Relaxed structures from a DFT study of these cases:
- interstitial O in Al2Sc (Fd-3m)
- interstitial O next to a vacancy of Sc in Al2Sc (Fd-3m)
- interstitial O next to a vacancy of Al in Al2Sc (Fd-3m)

They can include metastable forms and reference structures, such as a clean host or a free molecule. Learned potentials proposed many of the starting structures, and made any amorphous part.

A periodic cell (Al128OSc64), relaxed in r2SCAN:
193
Lattice="0 -15.1148 0 -15.1148 0 0 0 0 -15.1148" pbc="T T T"
Sc -11.346 -15.112 -15.112
Sc -15.101 -11.344 -15.102
Sc -7.56 -11.326 -15.112
Sc -11.328 -7.572 -15.102
Al -12.369 -12.378 -14.28
Al -10.294 -10.303 -14.28
Al -14.214 -14.214 -14.165
Al -6.628 -14.155 -14.172
Al -4.73 -12.276 -14.169
Al -2.827 -10.394 -14.169
Al -8.458 -8.459 -14.165
Al -0.932 -8.512 -14.167
Al -14.16 -6.625 -14.167
Al -6.59 -6.588 -14.185
Al -12.278 -4.731 -14.169
Al -4.719 -4.715 -14.171
Al -10.397 -2.828 -14.169
Al -2.842 -2.838 -14.171
Al -0.969 -0.967 -14.185
Al -8.517 -0.929 -14.172
Sc -1.907 -13.235 -13.226
Sc -9.553 -13.119 -13.205
O -11.168 -11.504 -13.186
Sc -13.181 -9.491 -13.206
Sc -5.641 -9.429 -13.226
Sc -9.437 -5.651 -13.226
Sc -1.883 -5.674 -13.224
Sc -13.243 -1.916 -13.226
Sc -5.681 -1.876 -13.226
Al -12.376 -14.263 -12.27
Al -4.737 -14.167 -12.282
Al -14.225 -12.336 -12.286
Al -6.622 -12.274 -12.278
Al -0.944 -10.394 -12.272
Al -8.41 -10.296 -12.27
Al -2.825 -8.501 -12.28
Al -10.336 -8.447 -12.286
Al -12.278 -6.614 -12.272
Al -4.713 -6.604 -12.281
Al -14.171 -4.733 -12.28
Al -6.608 -4.71 -12.282
Al -8.505 -2.821 -12.282
Al -0.953 -2.844 -12.281
Al -10.398 -0.936 -12.278
Al -2.848 -0.949 -12.282
Sc -7.577 -15.095 -11.343
Sc -3.775 -11.335 -11.331
Sc -15.103 -7.569 -11.337
Sc -7.528 -7.525 -11.33
Sc -11.338 -3.782 -11.331
Sc -3.781 -3.777 -11.337
Sc -0.033 -0.029 -11.33
Sc -11.34 -11.333 -11.16
Al -10.413 -14.161 -10.393
Al -2.844 -14.171 -10.391
Al -8.511 -12.26 -10.393
Al -0.951 -12.286 -10.383
Al -14.164 -10.402 -10.39
Al -6.595 -10.388 -10.376
Al -12.27 -8.508 -10.39
Al -4.712 -8.497 -10.388
Al -10.387 -6.606 -10.383
Al -2.827 -6.613 -10.39
Al -8.501 -4.713 -10.391
Al -0.944 -4.731 -10.39
Al -14.175 -2.845 -10.388
Al -6.617 -2.824 -10.392
Al -12.285 -0.963 -10.376
Al -4.734 -0.94 -10.392
Sc -13.242 -13.244 -9.439
Sc -5.673 -13.222 -9.448
Sc -9.429 -9.43 -9.439
Sc -1.885 -9.448 -9.444
Sc -13.224 -5.673 -9.444
Sc -5.662 -5.66 -9.445
Sc -9.451 -1.885 -9.448
Sc -1.898 -1.895 -9.445
Al -8.504 -14.168 -8.51
Al -0.954 -14.178 -8.499
Al -10.384 -12.288 -8.461
Al -2.837 -12.283 -8.497
Al -12.29 -10.382 -8.46
Al -4.715 -10.385 -8.493
Al -14.171 -8.501 -8.502
Al -6.602 -8.492 -8.498
Al -8.494 -6.603 -8.499
Al -0.943 -6.614 -8.499
Al -10.389 -4.72 -8.497
Al -2.834 -4.724 -8.502
Al -12.288 -2.843 -8.493
Al -4.726 -2.832 -8.504
Al -14.18 -0.955 -8.498
Al -6.616 -0.941 -8.503
Sc -7.555 -11.331 -7.553
Sc 0 -11.34 -7.553
Sc -11.332 -7.557 -7.553
Sc -3.774 -7.556 -7.556
Sc -7.557 -3.775 -7.558
Sc -0.002 -3.783 -7.556
Sc -11.341 -0.002 -7.553
Sc -3.783 0 -7.558
Al -14.175 -14.175 -6.613
Al -6.615 -14.167 -6.616
Al -12.284 -12.285 -6.602
Al -4.723 -12.28 -6.613
Al -10.387 -10.388 -6.602
Al -2.83 -10.394 -6.609
Al -8.497 -8.497 -6.613
Al -0.942 -8.503 -6.611
Al -14.169 -6.615 -6.611
Al -6.608 -6.608 -6.61
Al -12.279 -4.728 -6.609
Al -4.723 -4.721 -6.614
Al -10.392 -2.835 -6.613
Al -2.836 -2.835 -6.614
Al -8.505 -0.942 -6.616
Al -0.949 -0.949 -6.61
Sc -9.445 -13.228 -5.67
Sc -1.892 -13.229 -5.668
Sc -13.225 -9.447 -5.662
Sc -5.663 -9.443 -5.668
Sc -9.443 -5.666 -5.668
Sc -1.887 -5.67 -5.666
Sc -13.229 -1.894 -5.668
Sc -5.67 -1.887 -5.67
Al -12.286 -14.179 -4.727
Al -4.726 -14.171 -4.727
Al -14.175 -12.286 -4.723
Al -6.607 -12.278 -4.726
Al -8.494 -10.387 -4.727
Al -0.945 -10.393 -4.72
Al -10.386 -8.497 -4.723
Al -2.83 -8.501 -4.724
Al -12.279 -6.612 -4.72
Al -4.718 -6.61 -4.723
Al -14.171 -4.728 -4.724
Al -6.61 -4.719 -4.723
Al -8.501 -2.831 -4.727
Al -0.948 -2.839 -4.723
Al -10.395 -0.951 -4.726
Al -2.838 -0.948 -4.723
Sc -11.335 -11.338 -3.797
Sc -3.777 -11.336 -3.778
Sc -15.113 -7.559 -3.778
Sc -7.549 -7.551 -3.779
Sc -11.336 -3.781 -3.778
Sc -3.778 -3.779 -3.783
Sc -7.555 -0.002 -3.788
Sc -0.006 -0.008 -3.779
Al -10.389 -14.176 -2.848
Al -2.84 -14.171 -2.836
Al -8.496 -12.283 -2.848
Al -0.948 -12.284 -2.832
Al -14.17 -10.396 -2.834
Al -6.607 -10.389 -2.835
Al -12.276 -8.502 -2.834
Al -4.716 -8.501 -2.836
Al -10.388 -6.61 -2.832
Al -2.828 -6.616 -2.834
Al -8.501 -4.718 -2.836
Al -0.942 -4.73 -2.834
Al -14.171 -2.841 -2.836
Al -6.616 -2.828 -2.836
Al -12.283 -0.951 -2.835
Al -4.729 -0.942 -2.836
Sc -13.232 -13.241 -1.917
Sc -5.673 -13.223 -1.889
Sc -1.884 -9.451 -1.886
Sc -9.431 -9.44 -1.917
Sc -13.221 -5.673 -1.886
Sc -5.659 -5.659 -1.894
Sc -9.45 -1.885 -1.889
Sc -1.899 -1.898 -1.894
Al -8.506 -14.166 -0.954
Al -0.96 -14.184 -0.953
Al -10.395 -12.277 -1.017
Al -12.279 -10.393 -0.969
Al -6.596 -8.491 -0.95
Al -8.488 -6.598 -0.953
Al -14.181 -0.962 -0.95
Al -2.836 -12.283 -0.943
Al -4.717 -10.389 -0.945
Al -14.168 -8.504 -0.948
Al -0.939 -6.618 -0.942
Al -10.389 -4.722 -0.943
Al -2.834 -4.724 -0.946
Al -12.283 -2.84 -0.945
Al -4.726 -2.831 -0.946
Al -6.621 -0.937 -0.946
Sc -3.769 -7.554 -0.003
Sc -7.557 -3.77 -0.004
Sc -0.003 -3.789 -0.003
Sc -3.787 0 -0.004

A periodic cell (Al128OSc63), relaxed in r2SCAN:
192
Lattice="0 -15.1148 0 -15.1148 0 0 0 0 -15.1148" pbc="T T T"
Sc -11.338 -0.007 -15.113
Sc -15.043 -11.318 -15.043
Al -12.22 -12.38 -14.276
Al -10.33 -10.366 -14.254
Al -14.172 -14.26 -14.172
Al -6.621 -14.164 -14.166
Al -4.725 -12.281 -14.169
Al -2.829 -10.389 -14.167
Al -8.486 -8.483 -14.185
Al -14.168 -6.595 -14.168
Al -6.606 -6.602 -14.178
Al -12.279 -4.72 -14.177
Al -4.724 -4.721 -14.169
Al -10.388 -2.83 -14.176
Al -2.84 -2.839 -14.167
Al -0.956 -0.964 -14.178
Al -8.507 -0.933 -14.166
Al -0.933 -8.509 -14.146
O -13.504 -11.317 -13.504
Sc -9.505 -13.164 -13.171
Sc -1.901 -13.226 -13.222
Sc -5.668 -9.438 -13.231
Sc -13.174 -9.346 -13.174
Sc -9.443 -5.651 -13.234
Sc -1.89 -5.668 -13.222
Sc -13.229 -1.916 -13.229
Sc -5.673 -1.885 -13.225
Al -12.296 -14.209 -12.296
Al -4.733 -14.173 -12.279
Al -6.624 -12.281 -12.283
Al -8.477 -10.371 -12.308
Al -10.374 -8.465 -12.308
Al -2.855 -8.483 -12.28
Al -12.272 -6.58 -12.272
Al -4.734 -6.602 -12.275
Al -14.177 -4.72 -12.279
Al -6.617 -4.717 -12.284
Al -8.5 -2.827 -12.281
Al -0.952 -2.838 -12.278
Al -10.396 -0.943 -12.284
Al -2.84 -0.946 -12.28
Al -14.276 -12.38 -12.22
Al -1.05 -10.377 -12.181
Sc -7.571 -15.104 -11.336
Sc -3.809 -11.336 -11.321
Sc -7.574 -7.566 -11.34
Sc -0.007 -7.563 -11.323
Sc -11.335 -3.774 -11.335
Sc -3.783 -3.778 -11.334
Sc -15.113 -0.007 -11.338
Al -10.368 -14.212 -10.368
Al -2.843 -14.175 -10.385
Al -8.472 -12.304 -10.372
Al -0.978 -12.271 -10.355
Al -6.629 -10.39 -10.391
Al -12.308 -8.465 -10.374
Al -4.742 -8.495 -10.387
Al -10.39 -6.616 -10.39
Al -2.847 -6.607 -10.384
Al -8.501 -4.725 -10.391
Al -0.951 -4.722 -10.388
Al -14.176 -2.83 -10.388
Al -6.614 -2.835 -10.39
Al -12.284 -0.943 -10.396
Al -4.726 -0.947 -10.389
Al -14.254 -10.366 -10.33
Sc -13.171 -13.164 -9.505
Sc -9.515 -9.51 -9.515
Sc -5.665 -13.234 -9.437
Sc -1.932 -9.433 -9.412
Sc -13.234 -5.651 -9.443
Sc -5.677 -5.67 -9.446
Sc -9.441 -1.902 -9.441
Sc -1.891 -1.884 -9.444
Al -8.491 -14.183 -8.491
Al -0.944 -14.17 -8.498
Al -10.372 -12.304 -8.472
Al -2.851 -12.294 -8.479
Al -12.308 -10.371 -8.477
Al -4.738 -10.391 -8.494
Al -14.185 -8.483 -8.486
Al -6.63 -8.507 -8.508
Al -8.509 -6.62 -8.509
Al -0.957 -6.605 -8.492
Al -10.391 -4.725 -8.501
Al -2.839 -4.719 -8.499
Al -12.281 -2.827 -8.5
Al -4.725 -2.836 -8.5
Al -6.61 -0.952 -8.497
Al -14.166 -0.933 -8.507
Sc -11.336 -15.104 -7.571
Sc -7.57 -11.338 -7.57
Sc -0.001 -11.334 -7.555
Sc -11.34 -7.566 -7.574
Sc -7.556 -3.78 -7.556
Sc -0.005 -3.776 -7.555
Sc -3.787 -7.553 -7.549
Sc -3.783 -0.004 -7.549
Al -14.166 -14.164 -6.621
Al -6.606 -14.177 -6.606
Al -12.283 -12.281 -6.624
Al -4.725 -12.283 -6.605
Al -10.391 -10.39 -6.629
Al -2.841 -10.391 -6.602
Al -8.508 -8.507 -6.63
Al -0.953 -8.495 -6.6
Al -14.178 -6.602 -6.606
Al -6.617 -6.616 -6.617
Al -12.284 -4.717 -6.617
Al -4.725 -4.724 -6.612
Al -10.39 -2.835 -6.614
Al -2.835 -2.834 -6.611
Al -8.497 -0.952 -6.61
Al -0.941 -0.943 -6.613
Sc -9.437 -13.234 -5.665
Sc -1.886 -13.228 -5.665
Sc -13.231 -9.438 -5.668
Sc -5.67 -9.448 -5.67
Sc -9.446 -5.67 -5.677
Sc -1.894 -5.665 -5.662
Sc -13.225 -1.885 -5.673
Sc -5.663 -1.897 -5.663
Al -12.279 -14.173 -4.733
Al -4.719 -14.17 -4.719
Al -14.169 -12.281 -4.725
Al -6.605 -12.283 -4.725
Al -8.494 -10.391 -4.738
Al -0.945 -10.392 -4.715
Al -10.387 -8.495 -4.742
Al -2.833 -8.503 -4.715
Al -12.275 -6.602 -4.734
Al -4.723 -6.615 -4.723
Al -14.169 -4.721 -4.724
Al -6.612 -4.724 -4.725
Al -8.5 -2.836 -4.725
Al -0.945 -2.835 -4.723
Al -10.389 -0.947 -4.726
Al -2.832 -0.946 -4.72
Sc -11.321 -11.336 -3.809
Sc -3.769 -11.337 -3.769
Sc -7.549 -7.553 -3.787
Sc 0 -7.557 -3.776
Sc -11.334 -3.778 -3.783
Sc -3.777 -3.782 -3.777
Sc -7.549 -0.004 -3.783
Sc 0 -0.001 -3.776
Al -8.479 -12.294 -2.851
Al -12.28 -8.483 -2.855
Al -10.385 -14.175 -2.843
Al -2.829 -14.173 -2.829
Al -0.935 -12.284 -2.826
Al -14.167 -10.389 -2.829
Al -6.602 -10.391 -2.841
Al -4.715 -8.503 -2.833
Al -10.384 -6.607 -2.847
Al -2.831 -6.614 -2.831
Al -8.499 -4.719 -2.839
Al -0.94 -4.728 -2.831
Al -14.167 -2.839 -2.84
Al -6.611 -2.834 -2.835
Al -12.28 -0.946 -2.84
Al -4.72 -0.946 -2.832
Sc -13.222 -13.226 -1.901
Sc -5.665 -13.228 -1.886
Sc -9.412 -9.433 -1.932
Sc -1.876 -9.449 -1.876
Sc -13.222 -5.668 -1.89
Sc -5.662 -5.665 -1.894
Sc -9.444 -1.884 -1.891
Sc -1.897 -1.903 -1.897
Al -10.355 -12.271 -0.978
Al -12.181 -10.377 -1.05
Al -6.6 -8.495 -0.953
Al -8.492 -6.605 -0.957
Al -10.388 -4.722 -0.951
Al -12.278 -2.838 -0.952
Al -14.178 -0.964 -0.956
Al -8.498 -14.17 -0.944
Al -0.945 -14.183 -0.945
Al -2.826 -12.284 -0.935
Al -4.715 -10.392 -0.945
Al -14.146 -8.509 -0.933
Al -0.94 -6.624 -0.94
Al -2.831 -4.728 -0.94
Al -4.723 -2.835 -0.945
Al -6.613 -0.943 -0.941
Sc -7.555 -11.334 -0.001
Sc -11.323 -7.563 -0.007
Sc -3.776 -7.557 0
Sc -7.555 -3.776 -0.005
Sc -0.004 -3.785 -0.004
Sc -3.776 -0.001 0

A periodic cell (Al128OSc63), relaxed in r2SCAN:
192
Lattice="0 -15.1148 0 -15.1148 0 0 0 0 -15.1148" pbc="T T T"
Sc -11.332 -15.108 -15.106
Sc -15.075 -11.33 -15.075
Sc -11.331 -7.584 -15.089
Al -10.286 -10.387 -14.28
Al -14.177 -14.179 -14.177
Al -6.611 -14.168 -14.174
Al -12.277 -12.314 -14.203
Al -4.711 -12.285 -14.174
Al -2.812 -10.392 -14.169
Al -8.447 -8.5 -14.225
Al -0.925 -8.501 -14.154
Al -14.168 -6.602 -14.168
Al -6.595 -6.603 -14.185
Al -12.278 -4.722 -14.169
Al -4.717 -4.721 -14.169
Al -10.387 -2.827 -14.176
Al -2.833 -2.834 -14.169
Al -8.504 -0.932 -14.168
Al -0.945 -0.949 -14.17
Sc -9.496 -13.159 -13.176
Sc -1.892 -13.232 -13.228
Sc -5.637 -9.444 -13.243
Sc -1.877 -5.677 -13.222
Sc -9.438 -5.65 -13.234
Sc -13.231 -1.901 -13.231
Sc -5.668 -1.888 -13.228
Sc -12.929 -9.626 -12.929
Al -8.392 -10.387 -12.386
Al -10.293 -8.417 -12.379
Al -12.298 -14.205 -12.298
Al -4.719 -14.18 -12.286
Al -14.203 -12.314 -12.277
Al -6.596 -12.293 -12.286
Al -0.926 -10.393 -12.271
Al -2.822 -8.504 -12.277
Al -12.277 -6.575 -12.277
Al -4.719 -6.615 -12.284
Al -14.169 -4.722 -12.278
Al -6.611 -4.726 -12.283
Al -8.496 -2.827 -12.286
Al -0.947 -2.837 -12.278
Al -10.388 -0.935 -12.284
Al -2.833 -0.95 -12.278
Sc -15.106 -15.108 -11.332
Sc -7.567 -15.108 -11.34
Sc -3.779 -11.343 -11.336
O -11.336 -9.522 -11.336
Sc -15.089 -7.584 -11.331
Sc -7.583 -7.584 -11.341
Sc -11.336 -3.755 -11.336
Sc -3.779 -3.783 -11.336
Al -10.374 -14.205 -10.374
Al -2.838 -14.18 -10.386
Al -8.47 -12.314 -10.395
Al -0.961 -12.293 -10.386
Al -6.631 -10.393 -10.401
Al -4.736 -8.504 -10.395
Al -10.395 -6.575 -10.395
Al -2.838 -6.615 -10.389
Al -8.503 -4.722 -10.394
Al -0.946 -4.726 -10.389
Al -14.176 -2.827 -10.387
Al -6.61 -2.837 -10.394
Al -12.284 -0.935 -10.388
Al -4.725 -0.95 -10.394
Al -14.28 -10.387 -10.286
Al -12.379 -8.417 -10.293
Sc -9.743 -9.626 -9.743
Sc -13.176 -13.159 -9.496
Sc -5.68 -5.677 -9.45
Sc -5.665 -13.232 -9.444
Sc -1.921 -9.444 -9.429
Sc -13.234 -5.65 -9.438
Sc -9.441 -1.901 -9.441
Sc -1.889 -1.888 -9.445
Al -8.496 -14.179 -8.496
Al -0.947 -14.168 -8.498
Al -10.395 -12.314 -8.47
Al -2.847 -12.285 -8.498
Al -4.746 -10.392 -8.503
Al -6.633 -8.501 -8.518
Al -8.504 -6.602 -8.504
Al -0.962 -6.603 -8.487
Al -10.394 -4.722 -8.503
Al -2.84 -4.721 -8.503
Al -12.286 -2.827 -8.496
Al -4.725 -2.834 -8.503
Al -14.168 -0.932 -8.504
Al -6.612 -0.949 -8.502
Al -12.386 -10.387 -8.392
Al -14.225 -8.5 -8.447
Sc -11.34 -15.108 -7.567
Sc -7.598 -11.33 -7.598
Sc -11.341 -7.584 -7.583
Sc -3.786 -7.551 -7.553
Sc -7.553 -3.771 -7.553
Sc -0.006 -3.779 -7.552
Sc -3.783 -0.003 -7.555
Sc -0.026 -11.345 -7.531
Al -14.174 -14.168 -6.611
Al -6.612 -14.176 -6.612
Al -12.286 -12.293 -6.596
Al -4.735 -12.281 -6.616
Al -10.401 -10.393 -6.631
Al -2.85 -10.391 -6.605
Al -8.518 -8.501 -6.633
Al -0.973 -8.484 -6.584
Al -14.185 -6.603 -6.595
Al -6.621 -6.615 -6.621
Al -12.283 -4.726 -6.611
Al -4.728 -4.722 -6.616
Al -10.394 -2.837 -6.61
Al -2.837 -2.833 -6.612
Al -8.502 -0.949 -6.612
Al -0.945 -0.944 -6.613
Sc -9.444 -13.232 -5.665
Sc -1.895 -13.228 -5.663
Sc -5.685 -9.446 -5.685
Sc -9.45 -5.677 -5.68
Sc -1.901 -5.659 -5.656
Sc -13.228 -1.888 -5.668
Sc -5.667 -1.892 -5.667
Sc -13.243 -9.444 -5.637
Al -12.286 -14.18 -4.719
Al -4.724 -14.168 -4.724
Al -14.174 -12.285 -4.711
Al -6.616 -12.281 -4.735
Al -8.503 -10.392 -4.746
Al -0.953 -10.391 -4.708
Al -10.395 -8.504 -4.736
Al -2.841 -8.502 -4.716
Al -12.284 -6.615 -4.719
Al -4.725 -6.612 -4.725
Al -14.169 -4.721 -4.717
Al -6.616 -4.722 -4.728
Al -8.503 -2.834 -4.725
Al -0.946 -2.833 -4.721
Al -10.394 -0.95 -4.725
Al -2.834 -0.943 -4.723
Sc -11.336 -11.343 -3.779
Sc -3.779 -11.334 -3.779
Sc -7.553 -7.551 -3.786
Sc -0.004 -7.551 -3.772
Sc -11.336 -3.783 -3.779
Sc -3.779 -3.774 -3.779
Sc -7.555 -0.003 -3.783
Sc -0.002 -0.003 -3.774
Al -10.386 -14.18 -2.838
Al -2.833 -14.168 -2.833
Al -8.498 -12.285 -2.847
Al -0.942 -12.281 -2.823
Al -14.169 -10.392 -2.812
Al -6.605 -10.391 -2.85
Al -12.277 -8.504 -2.822
Al -4.716 -8.502 -2.841
Al -10.389 -6.615 -2.838
Al -2.832 -6.612 -2.832
Al -8.503 -4.721 -2.84
Al -0.942 -4.722 -2.829
Al -14.169 -2.834 -2.833
Al -6.612 -2.833 -2.837
Al -12.278 -0.95 -2.833
Al -4.723 -0.943 -2.834
Sc -13.228 -13.232 -1.892
Sc -5.663 -13.228 -1.895
Sc -9.429 -9.444 -1.921
Sc -1.872 -9.446 -1.872
Sc -13.222 -5.677 -1.877
Sc -5.656 -5.659 -1.901
Sc -9.445 -1.888 -1.889
Sc -1.89 -1.892 -1.89
Al -10.386 -12.293 -0.961
Al -4.708 -10.391 -0.953
Al -6.584 -8.484 -0.973
Al -8.487 -6.603 -0.962
Al -8.498 -14.168 -0.947
Al -0.946 -14.176 -0.946
Al -2.823 -12.281 -0.942
Al -12.271 -10.393 -0.926
Al -14.154 -8.501 -0.925
Al -0.937 -6.615 -0.937
Al -10.389 -4.726 -0.946
Al -2.829 -4.722 -0.942
Al -12.278 -2.837 -0.947
Al -4.721 -2.833 -0.946
Al -14.17 -0.949 -0.945
Al -6.613 -0.944 -0.945
Sc -7.531 -11.345 -0.026
Sc -3.772 -7.551 -0.004
Sc -7.552 -3.779 -0.006
Sc -0.004 -3.771 -0.004
Sc -3.774 -0.003 -0.002

A periodic cell (Al127OSc64), relaxed in r2SCAN:
192
Lattice="0 -15.1148 0 -15.1148 0 0 0 0 -15.1148" pbc="T T T"
Sc -3.784 -15.106 -15.105
Sc -11.339 -7.56 -15.113
Sc -15.112 -3.774 -15.105
Sc -7.561 -3.769 -15.11
Al -6.619 -14.166 -14.168
Al -4.731 -12.274 -14.169
Al -10.395 -10.406 -14.164
Al -2.844 -10.383 -14.169
Al -8.501 -8.498 -14.166
Al -0.95 -8.498 -14.17
Al -14.171 -6.618 -14.17
Al -6.611 -6.603 -14.169
Al -12.28 -4.729 -14.169
Al -4.712 -4.706 -14.16
Al -10.393 -2.839 -14.161
Al -2.797 -2.795 -14.182
Al -8.504 -0.94 -14.163
Al -12.302 -12.312 -14.149
Al -0.853 -0.849 -14.102
Sc -13.24 -9.486 -13.252
Sc -9.451 -13.228 -13.229
Sc -1.944 -13.207 -13.206
Sc -5.669 -9.441 -13.224
Sc -9.447 -5.673 -13.224
Sc -1.887 -5.665 -13.224
Sc -13.21 -1.958 -13.185
Sc -5.665 -1.883 -13.222
Al -4.729 -14.17 -12.276
Al -14.234 -12.366 -12.347
Al -6.617 -12.281 -12.278
Al -8.502 -10.395 -12.284
Al -0.962 -10.398 -12.279
Al -10.392 -8.509 -12.279
Al -2.836 -8.498 -12.278
Al -12.283 -6.626 -12.283
Al -4.724 -6.607 -12.279
Al -14.172 -4.735 -12.275
Al -6.612 -4.718 -12.279
Al -8.504 -2.831 -12.273
Al -0.94 -2.829 -12.271
Al -10.408 -0.95 -12.279
Al -2.827 -0.936 -12.273
Al -12.337 -14.188 -12.228
Sc -11.335 -11.358 -11.335
Sc -3.79 -11.332 -11.33
Sc -7.556 -7.555 -11.334
Sc 0 -7.565 -11.343
Sc -11.33 -3.79 -11.328
Sc -3.775 -3.775 -11.335
Sc -7.563 -0.001 -11.338
Sc -0.017 -0.024 -11.276
Al -10.409 -14.176 -10.395
Al -2.844 -14.172 -10.381
Al -8.507 -12.287 -10.394
Al -0.953 -12.291 -10.395
Al -14.156 -10.435 -10.433
Al -6.618 -10.392 -10.391
Al -12.287 -8.518 -10.402
Al -4.727 -8.501 -10.392
Al -10.394 -6.623 -10.392
Al -2.838 -6.614 -10.389
Al -8.502 -4.728 -10.39
Al -0.949 -4.73 -10.39
Al -14.172 -2.848 -10.378
Al -6.613 -2.838 -10.386
Al -12.279 -0.967 -10.375
Al -4.727 -0.948 -10.391
Sc -9.448 -9.451 -9.451
Sc -1.892 -9.451 -9.45
Sc -13.235 -13.238 -9.432
Sc -5.673 -13.228 -9.445
Sc -13.228 -5.682 -9.446
Sc -5.668 -5.668 -9.445
Sc -9.445 -1.901 -9.435
Sc -1.897 -1.899 -9.436
Al -8.503 -14.174 -8.503
Al -0.951 -14.175 -8.494
Al -10.393 -12.287 -8.504
Al -2.835 -12.28 -8.498
Al -12.287 -10.402 -8.511
Al -4.725 -10.392 -8.502
Al -14.177 -8.518 -8.517
Al -6.613 -8.502 -8.502
Al -8.502 -6.616 -8.503
Al -0.947 -6.62 -8.506
Al -10.392 -4.731 -8.499
Al -2.835 -4.727 -8.499
Al -12.282 -2.846 -8.491
Al -4.725 -2.835 -8.5
Al -14.174 -0.957 -8.49
Al -6.615 -0.947 -8.501
Sc -7.558 -11.337 -7.561
Sc -0.003 -11.341 -7.563
Sc -11.338 -7.565 -7.561
Sc -3.78 -7.558 -7.56
Sc -7.558 -3.781 -7.553
Sc -0.002 -3.787 -7.553
Sc -11.335 -0.01 -7.551
Sc -3.78 -0.001 -7.55
Al -14.173 -14.176 -6.612
Al -6.609 -14.171 -6.612
Al -12.28 -12.283 -6.618
Al -4.718 -12.283 -6.614
Al -10.392 -10.392 -6.619
Al -2.839 -10.388 -6.615
Al -8.502 -8.502 -6.617
Al -0.947 -8.506 -6.62
Al -14.168 -6.623 -6.621
Al -6.614 -6.612 -6.613
Al -12.281 -4.73 -6.608
Al -4.726 -4.723 -6.612
Al -10.391 -2.842 -6.606
Al -2.836 -2.836 -6.608
Al -8.503 -0.945 -6.612
Al -0.947 -0.948 -6.603
Sc -9.442 -13.226 -5.677
Sc -1.884 -13.227 -5.663
Sc -13.227 -9.452 -5.673
Sc -5.667 -9.444 -5.67
Sc -9.447 -5.67 -5.668
Sc -1.891 -5.672 -5.67
Sc -13.228 -1.894 -5.666
Sc -5.668 -1.889 -5.665
Al -12.272 -14.179 -4.752
Al -4.717 -14.167 -4.719
Al -14.177 -12.274 -4.747
Al -6.601 -12.273 -4.732
Al -8.495 -10.386 -4.733
Al -0.95 -10.39 -4.728
Al -10.39 -8.5 -4.729
Al -2.835 -8.497 -4.727
Al -12.283 -6.616 -4.724
Al -4.724 -6.61 -4.724
Al -14.175 -4.73 -4.725
Al -6.612 -4.722 -4.721
Al -8.499 -2.835 -4.722
Al -0.948 -2.841 -4.723
Al -10.387 -0.948 -4.723
Al -2.834 -0.944 -4.717
Sc -7.551 -15.113 -3.779
Sc -11.319 -11.331 -3.784
Sc -3.779 -11.33 -3.78
Sc -0.002 -7.555 -3.786
Sc -7.554 -7.55 -3.781
Sc -11.336 -3.78 -3.774
Sc -3.784 -3.781 -3.779
Sc -15.112 -0.006 -3.754
Al -8.475 -12.279 -2.855
Al -10.377 -14.158 -2.85
Al -2.815 -14.177 -2.811
Al -0.944 -12.274 -2.825
Al -14.176 -10.382 -2.841
Al -6.606 -10.381 -2.842
Al -12.278 -8.505 -2.839
Al -4.723 -8.494 -2.835
Al -10.39 -6.609 -2.836
Al -2.838 -6.607 -2.832
Al -8.502 -4.719 -2.832
Al -0.947 -4.729 -2.836
Al -14.176 -2.843 -2.833
Al -6.612 -2.831 -2.83
Al -12.288 -0.953 -2.845
Al -4.725 -0.939 -2.83
Sc -13.212 -13.22 -1.978
Sc -5.662 -13.219 -1.889
Sc -9.429 -9.42 -1.898
Sc -1.897 -9.436 -1.898
Sc -13.229 -5.673 -1.886
Sc -5.668 -5.661 -1.886
Sc -9.446 -1.886 -1.895
Sc -1.914 -1.902 -1.897
Al -10.293 -12.181 -0.981
Al -14.176 -8.493 -0.955
Al -14.253 -0.986 -0.965
Al -8.506 -14.163 -0.946
Al -0.945 -14.167 -0.896
Al -2.838 -12.268 -0.944
Al -12.268 -10.375 -0.937
Al -4.726 -10.383 -0.947
Al -6.612 -8.493 -0.946
Al -8.503 -6.605 -0.942
Al -0.948 -6.607 -0.943
Al -10.393 -4.716 -0.945
Al -2.831 -4.714 -0.939
Al -12.283 -2.812 -0.933
Al -4.721 -2.825 -0.937
Al -6.618 -0.941 -0.942
O -12.836 -13.69 -0.104
Sc -11.37 -15.071 -0.029
Sc -7.537 -11.321 -0.001
Sc -0.044 -11.273 -0.023
Sc -3.781 -7.547 0.001
